Simulation summary

crystal; symmetry; theory; result
RaPoO3; P2_1/m, No. 11; r2SCAN+rVV10; "electron effective mass along b 0.93 m₀; m_e* (5° from [100]) 0.99 m₀; electron effective mass m_e* at 5° from the (001) normal 13 m₀"
AuCu3-type TmTl3; -; DFT (r2SCAN); "optical absorption per unit volume of a small spherical particle in water between 400 and 700 nm 15 μm²/μm³; optical absorption per unit volume of a small spherical particle in water between 700 and 1350 nm 2.5 μm²/μm³"
intermetallic Sc5Pd2Au; I4/mcm, No. 140; DFT (r2SCAN); total magnetic moment per atom 0.07 μB/atom
YBiOSe2; P4/nmm, No. 129; r2SCAN+rVV10 shifted to the HSE06 gap; "calculated offset of the absorption onset above the band gap 0.03 eV; absorption threshold for vertical transitions at α = 10 μm⁻¹ 1.42 eV; ideal solar cell efficiency η (thickness L = 0.5 μm, direct absorption) 30.3 %"
Na2Mn2Si2O7; P21/c; r2SCAN+U shifted to the HSE06 gap; "absorption threshold for vertical transitions at α = 1 μm⁻¹ 4.82 eV; calculated offset of the absorption onset above the band gap 0.93 eV; absorption threshold for vertical transitions at α = 10 μm⁻¹ 6.61 eV; direct-transition absorption coefficient α(589 nm) 0.00 per μm; ideal solar cell efficiency η (thickness L = 0.5 μm, direct absorption) 0.0 %"
rubidium sodium neptunium oxide Rb4NaNp3O12; I4/mmm, No. 139; r2SCAN+U; total magnetic moment per atom 0.00 μB/atom
intermetallic NbMnCoRu; F-43m, No. 216; DFT (r2SCAN); total magnetic moment per atom 1.26 μB/atom
Ti3Ta3Ge4; Amm2; DFT (r2SCAN); "bare plasma frequency ω_pl 2.89 eV; Fermi-surface rms average of v_F 3.93 ×10⁵ m/s; product of resistivity and mean free path 25.0 ×10⁻¹⁶ Ω m²; lowest plasma frequency ω_p 2.71 eV; highest plasma frequency ω_p in any direction 3.10 eV; ρλ product along the best axis 20.6 ×10⁻¹⁶ Ω m²"